Task: estimate the PET-MAD-S 1.6 (machine-learned potential) result for Al substituting for Ga in Sc4Pd2CuGa (R-3m) (1 in 4).
Answer: ΔE_sub 0.28 eV

Q: What does PET-MAD-S 1.6 (machine-learned potential) give for Pb substituting for In (site 3 of 4) in In4Ga3As7 (Cm) (1 in 12)?
A: The ΔE_sub is 1.15 eV.

Q: What does rVV10 give for Si substituting for As in NiAs-type AlAs (1 in 36) (remark: doubtful: it includes the strain energy of another functional's geometry)?
A: The ΔE_sub is 1.10 eV.

Q: What does SevenNet-0 (machine-learned potential) give for Y substituting for Ti in corundum-type Ti2O3 (R-3c) (1 in 16)?
A: The ΔE_sub is -0.91 eV.

Q: What does AM05 give for Si substituting for Ge in Ti2PtNiGe2 (P-4m2) (1 in 8) (remark: doubtful: it includes the strain energy of another functional's geometry)?
A: The ΔE_sub is -0.37 eV.

Q: What does r2SCAN+rVV10 give for vanadium substituting for Ru in Ba2LaRuO6 (R-3) (1 in 4) (remark: not the ground state)?
A: The ΔE_sub is -4.49 eV.

Task: estimate the LDA result for Zn substituting for Ga in Sc10Ga3As3 (P-62m) (1 in 6) (remark: doubtful: it includes the strain energy of another functional's geometry).
Answer: ΔE_sub 1.15 eV

Task: estimate the PBEsol result for vanadium substituting for Si in epsilon-FeSi (1 in 16) (remark: doubtful).
Answer: ΔE_sub 0.87 eV

Task: estimate the optB88-vdW result for W substituting for Mo in Nb2Mo2O11 (R-3m) (1 in 4) (remark: doubtful: it includes the strain energy of another functional's geometry).
Answer: ΔE_sub -0.65 eV

Q: What does r²SCAN give for Li substituting for Zn in ScHfRhZn (P4mm) (1 in 8)?
A: The ΔE_sub is 0.95 eV.

Q: What does r2SCAN+rVV10 give for Lu substituting for La in LiLa2FeO6 (R-3) (1 in 8) (remark: not the ground state)?
A: The ΔE_sub is 0.90 eV.

Task: estimate the r²SCAN result for Li substituting for Ag (site 7 of 8) in AuAg8In3 (P3m1) (1 in 32).
Answer: ΔE_sub -0.56 eV

Q: What does PET-OMat-S (machine-learned potential) give for Cd substituting for Au in NbAu2 (P6/mmm) (1 in 18)?
A: The ΔE_sub is 0.53 eV.

Q: What does r2SCAN+rVV10 give for Mn substituting for Mg (13-fold site) in Mg3RhAg2 (P4/mmm) (1 in 12)?
A: The ΔE_sub is 0.25 eV.

Q: What does HSE06 give for Mg substituting for Zn in Ba4AgZn (P4/mmm) (1 in 4)?
A: The ΔE_sub is 0.35 eV.

Task: estimate the PBEsol result for Ga substituting for Sc (next to 3 Se and 3 Te) in Sc3Te2Se2 (P-1) (1 in 12).
Answer: ΔE_sub 2.91 eV

Task: estimate the r2SCAN+D3(BJ) result for Te substituting for Se (site 1 of 3) in Nb2Mo2S5Se3 (P1) (1 in 6).
Answer: ΔE_sub 0.73 eV

Q: What does PBEsol give for Ni substituting for Pt in VPt2Pd6 (Fmmm) (1 in 6)?
A: The ΔE_sub is 0.30 eV.

Q: What does PET-OMat-S (machine-learned potential) give for Li substituting for Mg (next to 12 Mg) in Mg3Sc2Ru (P4/mmm) (1 in 27)?
A: The ΔE_sub is -0.09 eV.

Task: estimate the MACE-MPA-0 (machine-learned potential) result for Si substituting for Ga in NiGaSn (F-43m) (1 in 8).
Answer: ΔE_sub 0.39 eV

Q: What does optB86b-vdW give for In substituting for Zn in LiNbO3-type ZnGeO3 (1 in 8) (remark: doubtful: it includes the strain energy of another functional's geometry)?
A: The ΔE_sub is 1.05 eV.

Task: estimate the optPBE-vdW result for Ag substituting for Si in orthorhombic PtSi (1 in 16).
Answer: ΔE_sub 0.46 eV

Task: estimate the r²SCAN result for I substituting for Se in Y8SiSe3S4 (R-3m) (1 in 6).
Answer: ΔE_sub 2.51 eV

Q: What does PBEsol give for Sr substituting for Ba (site 2 of 2) in Ba4NiSbO8 (P2/m) (1 in 8) (remark: doubtful: it relaxed to a cell whose proportions differ from the given one's by over 8%)?
A: The ΔE_sub is -0.08 eV.